Calculated properties

[r2SCAN] amorphous In2O3, In atom (with a share of the trapped electrons; neighbours O at 2.14, 2.20, 2.20, 2.28 and 2.30 Å; nearest metal In at 3.14 Å; 2.22 Å from the defect) at an O vacancy (charge 0; the missing O was bonded to 4 In; nearest metals In at 2.0 Å, In at 2.2 Å, In at 2.5 Å, In at 2.5 Å and In at 3.4 Å) (remark: not checked against measurements; a learned potential made the glass; it may ionize in a larger cell; with the core hole its sign may differ): In 1s XPS binding energy shift (initial-state approximation) referenced to the mean of all In sites in the defect-free film = 0.22 eV, ΔEB(In 1s, initial state) with respect to the same site in the defect-free cell = 0.12 eV
[PBEsol] 8-formula-unit CaTiO3 perovskite supercell with 2 Pb substituted for Ca, one quasi-random cell, stress-free, space group P42mc, pseudocubic axes a ≤ b ≤ c (remark: not checked against measurements): unit cell parameter a = 3.826 Å, cell length b = 3.826 Å, unit-cell dimension c = 3.901 Å, V per formula unit = 57.11 Å³
[PBEsol] cubic ZnS, manganese at an interstitial site (Mn_{i}), in the lowest form on its migration path (remark: not checked against measurements): isotropic elastic dipole in charge state +2 with the Fermi level at the VBM (positive for lattice expansion) = 10.8 eV
[optB88-vdW//rev-vdW-DF2] Cl-precovered (8.0 atoms/nm²) Si termination of tetragonal WSi2(112) with one H adatom added, 1.24 nm² cell (remark: the same calculation in rev-vdW-DF2 missed its lab check on clean surfaces; the surface itself rearranges; the layer rearranges into a lower form than its reference; may include a further rebuilding of the surface): reaction energy of formation from gaseous H2 = 0.14 eV, ΔE_ads relative to the clean surface (positive = weaker adsorption) = 0.72 eV
[r2SCAN] Mo in Im-3m, ordered alloy with Cr on 1 of 16 Mo sites, neutral Mo15Cr cell of symmetry Pm-3m, in tension along [100], other stresses relaxed (remark: run without spin, though a magnetic state lies lower at the highest stress): length of the most stretched Mo–Mo bond at 11.2% tensile strain = 3.562 Å, length of the most stretched Mo–Mo bond at 12.5% tensile strain = 3.626 Å, length of the most stretched Mo–Mo bond at 13.8% tensile strain = 3.688 Å, length of the most stretched Mo–Mo bond at 15% tensile strain = 3.762 Å
[HSE06 on r2SCAN geometries] amorphous phase of In-Ga-Zn-O with 5:1:6 cation stoichiometry, In atom (bonded to 6 O; to 5 O without the defect; 2.97 Å from the defect) at an O vacancy (charge +2; the missing O was bonded to 3 In; nearest metals In at 2.1 Å, In at 2.3 Å, In at 2.4 Å, In at 3.0 Å and In at 3.2 Å) (remark: such values missed their lab check, which had only other elements; a learned potential made the glass): quadrupole coupling constant C_Q of ¹¹⁵In = -344 MHz
[LAK on r2SCAN geometries] a-InZnO (In:Zn = 1:5), Zn atom (neighbours O at 1.89, 1.91 and 1.94 Å; nearest metal Zn at 2.71 Å; 1.85 Å from the defect) at an O vacancy (charge +2; the missing O was bonded to 4 Zn; nearest metals Zn at 1.9 Å, Zn at 1.9 Å, Zn at 2.1 Å, Zn at 2.3 Å and Zn at 3.4 Å) (remark: such values missed their lab check; a learned potential made the glass; includes a lasting rearrangement of the glass): nuclear quadrupole coupling constant C_Q of ⁶⁷Zn = 50.7 MHz, quadrupole asymmetry parameter η = 0.33
[r2SCAN] NbAl3 in I4/mmm, D022 structure, in biaxial tension in (001), equal strains in the plane, free along its normal: in-plane Cauchy stress (σ1 + σ2)/2 under 0.8% biaxial strain = 2.70 GPa, in-plane Cauchy stress (σ1 + σ2)/2 under 2% biaxial strain = 6.34 GPa, in-plane Cauchy stress (σ1 + σ2)/2 under 4% biaxial strain = 11.5 GPa, in-plane Cauchy stress (σ1 + σ2)/2 under 6% biaxial strain = 15.6 GPa, in-plane Cauchy stress (σ1 + σ2)/2 under 8% biaxial strain = 18.8 GPa, in-plane Cauchy stress (σ1 + σ2)/2 under 10% biaxial strain = 21.3 GPa
[r2SCAN] a-InZnO (In:Zn = 2:1), Zn atom (with a share of the trapped electrons; neighbours O at 1.94, 2.05 and 2.08 Å; nearest metal Zn at 2.41 Å; 1.74 Å from the defect) at an O vacancy with one H 3.7 Å away (charge -1; as H on metal; the missing O was bonded to 1 In and 2 Zn; the metals nearest to the vacant site are Zn at 1.7 Å, In at 1.8 Å, Zn at 1.8 Å, Zn at 3.0 Å and In at 3.4 Å) (remark: not checked against measurements; a learned potential made the glass; it may ionize in a larger cell; metals trap two of the electrons, and in HSE06 such forms are almost never as stable as charge +1; without the cell's charged background, about 0.2 eV higher per unit of positive charge; with the core hole its sign may differ): Zn 1s XPS binding energy shift (initial-state approximation) referenced to the mean of all Zn sites in the defect-free film = 0.76 eV, ΔEB(Zn 1s, initial state) with respect to the same site in the defect-free cell = 0.70 eV
[r2SCAN+rVV10] m-HfO2(-111) fluorinated to 18.3 F per nm², top Hf atom (originally bonded to 6 F; already out on the surface, 6.3 Å from its lattice site) carrying 1 NMe3, in a rebuilt form of the surface, 1.31 nm² cell (remark: the surface has many rebuilt forms, and lower ones may exist; the surface is metastable, as it has a lower form): Bader charge q of the hafnium atom = 2.84 e, summed ligand Bader charge = 0.17 e, outward relaxation of the Hf atom = -0.12 Å, minimum bond length of the Hf atom to the surface = 2.06 Å, CN of Hf to the surface (remaining bonds, excluding ligands) = 3
[r2SCAN] ordered In0.5Al0.5P in #115, iron substituting for indium (FeIn): iron Bader net charge at a total defect charge of 0 = 0.96 e, iron Bader net charge at a total defect charge of -1 = 0.82 e
[PBEsol] tetragonal (P42/nmc) Hf0.5Zr0.5O2 with N on 3.12% of the anion sites and compensating vacancies on 1.56% of the O sites, clamped to the polar phase's (111) plane at -2% biaxial strain, in its own lowest orientation, one quasi-random Hf16Zr16O61N2 cell (remark: the same calculation in r2SCAN+rVV10 missed its lab check): relative energy with respect to the ferroelectric Pca2_1 film = 6.4 meV per formula unit
[r2SCAN] wurtzite GaN in P63mc, B on Ga's site next to Ca on Ga's site, charge -1, Cs symmetry, local vibrational mode: the highest of 8 found about its light atoms, mainly a stretch of N-B (remark: the structure may be metastable in r2SCAN): harm. freq. = 1083 1/cm, mode wavenumber in the harmonic approximation (defect B as B-10 rather than B-11) = 1116 1/cm, harmonic vibrational frequency with one ¹⁴N atom 1.46 Å from the defect's B replaced by ¹⁵N = 1071 1/cm
[r2SCAN-D4//ωB97X-D3(BJ)] gas-phase dissociative ionization e⁻ + MoCl5(OSiMe3) → MoCl4(OSiMe3)⁺ + Cl + 2 e⁻ (remark: not checked against measurements): minimum energy thermochemically required for the reaction at 0 K = 9.89 eV
[ωB97X-D3(BJ)] gas-phase ligand exchange Ni(acac)2 + Al(CH3)2Cl → Ni(acac)Cl + Al(acac)(CH3)2, acac: acetylacetonate: second reactant's reacting Al–Cl bond length = 2.11 Å, MBO of the reacting Al–Cl bond in reactant 2 = 1.14, Hirshfeld charge on Al in the second reactant = 0.58 e
[binary-encounter-Bethe (BEB) theory on G0W0 levels//ωB97X-D3(BJ)] gaseous MnCp(CO)2(CNMe), name: dicarbonyl(cyclopentadienyl)(methyl isocyanide)manganese (remark: not checked against measurements): total electron-impact ionization cross section Q_ion(8 eV) = 0.290 Å², total electron-impact ionization cross section Q_ion(10 eV) = 1.16 Å², total electron-impact ionization cross section Q_ion(12 eV) = 2.25 Å², total electron-impact ionization cross section Q_ion(15 eV) = 4.74 Å², total electron-impact ionization cross section Q_ion(20 eV) = 10.5 Å², total electron-impact ionization cross section Q_ion(30 eV) = 19.4 Å²
[RPBE on rescaled r2SCAN geometries] intermetallic AuAl2 in #225, freestanding 0.21 nm thick membrane with (110) surface orientation, made, 1 atomic layer, 300 K, current along [1-10] (remark: not checked against measurements): ballistic-limit G/W (chemical potential shift Δμ = -0.2 eV) = 3.64 G₀/nm, ballistic-limit G/W (chemical potential shift Δμ = -0.1 eV) = 4.02 G₀/nm, ballistic-limit G/W (chemical potential shift Δμ = +0.1 eV) = 4.65 G₀/nm, ballistic-limit G/W (chemical potential shift Δμ = +0.2 eV) = 4.48 G₀/nm
[r2SCAN+rVV10] α-cristobalite SiO2(101) with 4.9 single silanols per nm², reaction Sn-O-H* + SiCl4 → Sn-O-SiCl3* + HCl (next cycle's ligand exchange; following O-H* + SnCl4 → O-SnCl3* + HCl and then O-SnCl3* + H2O → O-SnCl2(OH)* + HCl and then O-SnCl2(OH)* + H2O → O-SnCl(OH)2* + HCl and then O-SnCl(OH)2* + H2O → O-Sn(OH)3* + HCl; the grafted Sn is bonded to one O and one OH of the surface), 1.63 nm² cell (remark: the starting surface has a lower form; charges from the smooth valence density): q_Bader(reacting O) at the TS = -1.45 e, q_Bader(reacting H) at the TS = 0.67 e, q_Bader(reacting Si) at the TS = 2.92 e, q_Bader(reacting Cl) at the TS = -0.71 e
[DD-PBE0 + transition-state theory with r2SCAN prefactors] missing oxygen atom in an amorphous InGaZnO4 network quenched at 270 K/ps, mean over sites (remark: a learned potential made the glass; not checked against measurements; leaves out hops that are too fast for the theory, which lowers the mean): log10 vacancy hopping rate [s⁻¹], lowest-Ea jump, charge +2, 100 °C = 3.8
[TASK on r2SCAN geometries] InAs (F-43m) with Ca replacing 3.12% of the In atoms (5.6×10²⁰ cm⁻³), periodic array of neutral dopants, at the undoped r2SCAN+rVV10 lattice, no spin-orbit coupling (remark: not checked against measurements): v_doped/v_undoped (band velocity at the Fermi surface, supercell folding corrected) = 0.86, spectral weight of the unfolded band at the Fermi surface = 90 %, Ca-projected weight of the band at EF = 2.0 %, projected weight of the undoped band on the atom to be replaced, at the Fermi surface = 0.8 %
[r2SCAN+rVV10] W(CO)6 on an initially clean (110) surface of InP, coverage 0.68 per nm², intact: adsorption-induced deformation energy of the surface = 0.01 eV, energy cost of distorting the adsorbate from its free geometry to its adsorbed geometry = 0.02 eV, E_int between the deformed adsorbate and surface = -0.69 eV, nonlocal dispersion contribution to the adsorption energy = -0.37 eV
[one-shot HSE06 on r2SCAN+rVV10 orbitals and geometries] nonpolar o-phase (Pbcn) ZrO2 (011) film with 12 layers of metal ions and vacuum on both sides, indexed on a 5.0 × 5.6 × 5.2 Å cell, bare (remark: not checked against measurements; the Pbcn crystal isn't quite a minimum; it may have no barrier to the lower form; only metastable; the k-mesh can miss a band edge): Eea averaged over the two sides = 1.59 eV
[r2SCAN+rVV10] near-interface Si dangling bond with three C back-bonds at Al2O3/4H-SiC(0001), 0.8 Å into the 4H-SiC from interface 1, the Si face, (0001), of 4H-SiC against Al2O3, total charge 0, reaction: Si• + HCl → Si-Cl + H (remark: one path at one site in one model; the path dips below its end; not checked against measurements): energy of the final state with respect to the neutral dangling bond plus free HCl = -0.17 eV
[r2SCAN ΔSCF on r2SCAN+rVV10 geometries] bare Pt(111), surface Pt atom (bonded to 9 Pt, and to Cl of the adsorbate; 0.1 Å above the adsorbate-free surface's top heavy atom; one of 2 alike) beside intact adsorbed HfCl4, coverage 0.94 per nm² (remark: its lab check passed, but had no case like this): Pt 4f7/2 binding energy (referenced to the Fermi level, calibrated to one measured line) = 71.09 eV, Pt 4f7/2 CLS relative to the substrate component = 0.03 eV, initial-state component of the Pt 4f7/2 binding energy shift with respect to the substrate line = -0.03 eV, final-state contribution to the Pt 4f7/2 core-level shift relative to the substrate peak = 0.06 eV
[CCSD(T)//ωB97X-D3(BJ)] ion-pair channel of gas-phase SiCl2(thf) under electron impact, e⁻ + SiCl2(thf) → SiCl2⁻ + C4H8O•⁺ + e⁻, thf: tetrahydrofuran (remark: not checked against measurements): minimum energy thermochemically required for the reaction at 0 K = 9.06 eV
[transition-state theory on r2SCAN+rVV10] H-containing amorphous SiOCN (11 at.% H, simulated as Si40O40N18C10H14), reaction Si-C + CH3OH → Si-OCH3 + H-C of one molecule with one Si-C bond, at one 1.88 Å bond picked as typical, with the attacked Si bonded to 2 O, 1 N and 1 C, and the leaving C to 2 H and 2 Si at angles of 106°, 106° and 129° to the bond (remark: not checked against measurements; the glass is a bond-switching model; may be several orders of magnitude too high; no tunnelling or back reaction): lg k at 25 °C (rate constant k in s⁻¹, reactant molecule already beside the bond) = -16.7, log₁₀ k_eff (effective rate per bond in s⁻¹, equilibrium with 1 bar gas, 25 °C) = -26.9
[PBEsol] rutile TiO2 with 3 B for Ti and 1 interstitial B in 16 formula units, lowest arrangement found, stress-free, space group P1, the ideal rutile cell's axes a ≤ b, single domain at 0 K and fixed strain (remark: the same calculation in r2SCAN+rVV10 missed its lab check; the rutile cell can't hold a distortion that may lower it; the cell is polar, so this may be a frozen ferroelectric's response; undoped rutile TiO2 comes out much too soft): mean static relative permittivity = 77.6, static dielectric constant ε0 in the a direction = 84.7, static dielectric constant along b = 85.8, static dielectric constant along c = 62.3
[HSE06-D3(BJ)//r2SCAN+rVV10] sixfold-coordinated site on ScF3(100), reaction Sc* + 3 F* + 3 SiI4(g) → Sc vacancy + ScI3(g) + 3 SiFI3(g) at a top Sc atom (originally bonded to 6 F), 1.62 nm² cell (remark: r2SCAN+rVV10 missed its lab check on which materials etch; includes a rearrangement of the surface; the vacancy's form may be peculiar to r2SCAN+rVV10): total reaction energy per atom removed = 4.31 eV
[HSE06] theta-Al2O3 in #12, nitrogen–nitrogen complex (NO–NO), charge +1, spin 1/2, on the O site with 3 Al at a mean 1.79 Å and the O site with 3 Al at a mean 1.79 Å, about C2h symmetry, nucleus: Al with 3 O at 1.73 to 1.76 Å and 1 N at 1.99 Å, 1.99 Å from the atom with the most spin, mean of 4 alike (remark: this charge is never the stable one; the isotropic part lacks core polarization): smallest-magnitude principal value of the ²⁷Al hyperfine tensor = 39.0 MHz, intermediate-magnitude principal value of the ²⁷Al hyperfine tensor = 39.6 MHz, largest-magnitude principal component of A(²⁷Al) = 61.7 MHz
[HSE06-D3(BJ)//r2SCAN+rVV10] 6-fold site of α-AlF3(01-12), reaction Al(tfac)* + F* + Htfac(g) → Al(tfac)2* + HF(g) (tfac = trifluoroacetylacetonate) at a top Al atom (originally bonded to 6 F), 1.92 nm² cell (remark: not checked against measurements; a state may be metastable): reaction energy of ligand uptake = 0.31 eV
[PBE0-D3(BJ)//ωB97X-D3(BJ)] the product complex of the gas-phase ligand exchange WH2Cp2 + BCl3 → WHCp2Cl + BHCl2, singlet (remark: not checked against measurements): enthalpy at 298 K with respect to the infinitely separated reactants = -46.4 kJ/mol
[RPBE//rev-vdW-DF2] reaction Al(EtCp)* → Al* + (EtCp)* on Al/Ru-terminated RuAl(110) (remark: this method puts whole depositions too far uphill): ΔE of reaction with adsorbates at infinite separation = 0.41 eV